Simulation summary

| Formula | Case | Method | Remark | Segregation energy from a substitutional site in bulk Ir (negative if bound) [eV] |
|---|---|---|---|---|
| Th solute at the Σ3 (112)[1-10] STGB in fcc Ir | substitutional at the most open Ir site, one solute per 0.72 nm² | DFT (r2SCAN) | this method missed its lab check | -1.89 |